gas-phase ligand exchange Pt(CH3)2(cod) + AlH3 → PtH(CH3)(cod) + AlH2(CH3), cod: 1,5-cyclooctadiene by PW6B95-D3(BJ)//ωB97X-D3(BJ) (remark: not checked against measurements; one step's saddle wasn't found in DFT) → enthalpy change at 298 K from the separated reactants to the singlet activated complex of step 1 of 2 -60.8 kJ/mol
formation of Rh(NH2)2Cl(CO) from RhCl(CO) and N2H4 by gas-phase oxidative addition by PBE0-D3(BJ)//ωB97X-D3(BJ) (remark: the same calculation in ωB97M-V missed its lab check on activation energies; part of the path wasn't followed, so the barrier may be higher; a far lower saddle may exist) → transition-state enthalpy at 298 K (relative to the separated reactants, triplet path) 51.2 kJ/mol
ligand redistribution MoF6(g) + Al(CH3)2Cl(g) → MoClF5(g) + Al(CH3)2F(g) by PBE0-D3(BJ)//ωB97X-D3(BJ) (remark: not checked against measurements) → enthalpy change at 298 K from the separated reactants to the singlet activated complex of step 2 of 2 13.1 kJ/mol
gas-phase reaction HfCpCl3 + SiH3OSiOSiH3 → Hf(SiCl(OSiH3)2)CpCl2, second reactant: a molecular model of a twofold Si, which is a silylene; surface modeled: silica by PW6B95-D3(BJ)//ωB97X-D3(BJ) (remark: not checked against measurements; another of the model's groups binds in the highest saddle, which may lie too low) → enthalpy change at 298 K from the separated reactants to the singlet activated complex of step 1 of 2 -48.7 kJ/mol
ligand redistribution Rh(CH2CHCH2)(CO)2(g) + Si2H6(g) → RhH(CO)2(g) + CH2CHCH2SiH2SiH3(g) by PW6B95-D3(BJ)//ωB97X-D3(BJ) (remark: not checked against measurements; a lower saddle may exist) → enthalpy change at 298 K from the separated reactants to the singlet activated complex of step 2 of 2 49.9 kJ/mol
gas-phase addition pathway from MoO2F2 + HCHO to Mo(HCOO)(OH)F2 by ωB97M-V//ωB97X-D3(BJ) (remark: not checked against measurements) → relative enthalpy of the triplet transition state for step 1 of 2 at 298 K (separated reactants = 0) 248.9 kJ/mol
the gas-phase addition MoO2Cl2 + HCHO → Mo(HCOO)(OH)Cl2 by r²SCAN-D4//ωB97X-D3(BJ) (remark: not checked against measurements) → enthalpy change at 298 K from the separated reactants to the singlet activated complex of step 1 of 2 48.9 kJ/mol
formation of RhH2Cl(PF3)2 from RhCl(PF3)2 and H2 by gas-phase oxidative addition by CCSD(T)//ωB97X-D3(BJ) (remark: the same calculation in ωB97M-V missed its lab check on activation energies; its basis overbinds saddles with such heavy atoms, so the barrier is probably too low) → enthalpy change at 298 K from the separated reactants to the singlet activated complex of step 2 of 2 -42.4 kJ/mol
the gas-phase abstraction RhCl(PF3)2 + SiH3 → Rh(PF3)2 + SiH3Cl by ωB97M-V//ωB97X-D3(BJ) (remark: this method missed its lab check on activation energies; the saddle lies below the separated products; part of the path wasn't followed, so the barrier may be higher) → transition-state enthalpy at 298 K (relative to the separated reactants, doublet path) -157.3 kJ/mol
the gas-phase reaction Hf(CH3O)3Cp + Si(NH2)4 → Hf(CH3O)2(NH2)Cp + Si(NH2)3(OCH3), second reactant: a molecular model of an amino group; surface modeled: silicon nitride by ωB97M-V//ωB97X-D3(BJ) (remark: not checked against measurements; another of the model's groups binds in the highest saddle, which may lie too low) → enthalpy change at 298 K from the separated reactants to the singlet activated complex of step 2 of 2 -24.5 kJ/mol
gas-phase reaction Ru(C2H5)Cp(CO)2 + SiCl(OSiH3)3 → RuCpCl(CO)2 + Si(OSiH3)3(CH2CH3), second reactant: a molecular model of a chloride; surface modeled: silica by PBE0-D3(BJ)//ωB97X-D3(BJ) (remark: not checked against measurements) → enthalpy change at 298 K from the separated reactants to the singlet activated complex of step 2 of 2 124.2 kJ/mol
gas-phase ligand exchange Ir(acac)(CO)2 + AlCl3 → IrCl(CO)2 + Al(acac)Cl2, acac: acetylacetonate by ωB97M-V//ωB97X-D3(BJ) (remark: not checked against measurements) → enthalpy change at 298 K from the separated reactants to the singlet activated complex of step 2 of 2 -131.2 kJ/mol